DFT-HSE06 run on SnAgPr [P6₃mc], p-type carriers finished: Seebeck coefficient at 600 K (doping 1e+18 per cm³) = -25 μV/K, Seebeck coefficient at 600 K (doping 1e+19 per cm³) = -24 μV/K, Seebeck coefficient at 600 K (doping 1e+20 per cm³) = -19 μV/K, Seebeck coefficient at 600 K (doping 1e+21 per cm³) = 26 μV/K
r2SCAN+rVV10 and r2SCAN run on C₆H₁₅NO₈ [P2₁] finished: electron Frohlich coupling = 9.50, hole Frohlich coupling = 12.2, mean longitudinal polar phonon = 66 meV
DFT-r2SCAN run on Na3SbO4 [P2/c], at 300 K finished: lattice thermal conductivity (a) = 3.3 W/(m K), lattice thermal conductivity (b) = 2.6 W/(m K), lattice thermal conductivity (c) = 4.0 W/(m K)
DFT-r2SCAN run on MnIr3 [Pm-3m] (remark: without LO-TO splitting) finished: top optical phonon = 209 cm-1
r2SCAN with spin–orbit coupling run on PdSnS3 [C2/m] (remark: The undoped crystal's own electrons and holes change the coefficient by 10 μV/K or more up to 10¹⁸ per cm³ at 900 K, and the second set's often at heavier doping and lower temperature too. Those values hang on the gap, and on giving electrons and holes the same relaxation time. r2SCAN usually makes a gap too narrow. HSE06 gives these bands a gap of 1.97 eV) finished: undoped Seebeck coefficient (600 K) = -512 μV/K, undoped Seebeck coefficient (900 K) = -387 μV/K
r2SCAN with spin–orbit coupling run on Nb3TeCl7 [P-3m1], electrons (remark: The undoped crystal's own electrons and holes change the coefficient by 10 μV/K or more up to 10¹⁸ per cm³ at 600 K and up to 10¹⁹ at 900 K, and the second set's often at heavier doping and lower temperature too. Those values hang on the gap, and on giving electrons and holes the same relaxation time. r2SCAN usually makes a gap too narrow. HSE06 gives these bands a gap of 1.57 eV; The electrons are so heavy that they may hop rather than move in bands, which the calculation assumes) finished: Seebeck coefficient at 600 K (doping 1e+18 per cm³) = -673 μV/K, Seebeck coefficient at 600 K (doping 1e+19 per cm³) = -580 μV/K, Seebeck coefficient at 600 K (doping 1e+20 per cm³) = -383 μV/K, Seebeck coefficient at 600 K (doping 1e+21 per cm³) = -179 μV/K
DFT-r2SCAN run on K4PbF6 [R-3c] finished: strongest infrared line = 189 cm-1, strongest infrared line's intensity = 691 km/mol, total infrared intensity = 2167 km/mol, highest polar longitudinal frequency = 348 cm-1
r2SCAN+U run on Mn3(BO3)2 [Pnnm] finished: thermal pressure at 300 K (a) = 3.8 MPa/K, thermal pressure at 300 K (b) = 3.7 MPa/K, thermal pressure at 300 K (c) = 2.8 MPa/K
DFT-r2SCAN run on BiMg₃Sb [P3m1] (remark: signs depend on the cell's orientation) finished: second-harmonic coefficient (d31) = -7.48 pm/V, second-harmonic coefficient (d22) = -4.76 pm/V, second-harmonic coefficient (d33) = 2.34 pm/V
DFT-HSE06 run on NdCsTe₂ [R-3m] finished: undoped Seebeck coefficient with scattering by density of states (900 K) = -163 μV/K
r2SCAN with spin–orbit coupling run on SnCuPr [P6₃/mmc], p-type carriers (remark: The undoped crystal's own electrons and holes change the coefficient by 10 μV/K or more up to 10²¹ per cm³ at 300 K, up to 10²¹ at 600 K and up to 10²¹ at 900 K, and the second set's often at heavier doping and lower temperature too. Those values, of which some even have their sign reversed, hang on the overlap, and on giving electrons and holes the same relaxation time. r2SCAN can close a real gap. In the DFT code and without spin-orbit coupling, HSE06 gives these bands no gap) finished: Seebeck coefficient at 300 K (doping 1e+18 per cm³) = -6 μV/K, Seebeck coefficient at 300 K (doping 1e+19 per cm³) = -6 μV/K, Seebeck coefficient at 300 K (doping 1e+20 per cm³) = -6 μV/K, Seebeck coefficient at 300 K (doping 1e+21 per cm³) = -6 μV/K
DFT-r2SCAN run on Ir₂Ni [Immm] finished: resistivity at 300 K (a) = 9.6 μΩ cm, resistivity at 300 K (b) = 10 μΩ cm, resistivity at 300 K (c) = 13 μΩ cm
r2SCAN+rVV10 run on Bi₂Ba₂O₂Te₃ [C2/m] finished: energy of formation = -1.58 eV/atom
r2SCAN+rVV10 run on HgZnSe2 [Pmn21], at 300 K finished: lattice thermal conductivity = 1.0 W/(m K), isotopically pure lattice thermal conductivity = 1.0 W/(m K), lattice thermal conductivity in 100 nm grains = 0.87 W/(m K), lattice thermal diffusivity = 0.64 mm²/s, isochoric heat capacity = 1.56 MJ/(m³ K), heat capacity weighted anharmonic linewidth percent of frequency = 5.7
DFT-r2SCAN run on 18H-silicon carbide [P3m1] finished: refractive indices for light polarised (across c) = 2.557, refractive indices for light polarised (along c) = 2.603; vs measured: SiC (6H, P63mc): refractive index 2.69 (at 589 nm, along c); SiC (phase not stated): refractive index 2.57 (at 2000 nm, in the basal plane)
r2SCAN with spin–orbit coupling run on PdAg₂O₂ [Immm], conduction electrons (remark: The undoped crystal's own electrons and holes change the coefficient by 10 μV/K or more up to 10¹⁸ per cm³ at 300 K, up to 10¹⁹ at 600 K and up to 10²⁰ at 900 K, and the second set's often at heavier doping and lower temperature too. Those values hang on the gap, and on giving electrons and holes the same relaxation time. r2SCAN usually makes a gap too narrow. HSE06 gives these bands a gap of 1.10 eV) finished: Seebeck coefficient at 600 K (doping 1e+18 per cm³) = -65 μV/K, Seebeck coefficient at 600 K (doping 1e+19 per cm³) = -173 μV/K, Seebeck coefficient at 600 K (doping 1e+20 per cm³) = -205 μV/K, Seebeck coefficient at 600 K (doping 1e+21 per cm³) = -71 μV/K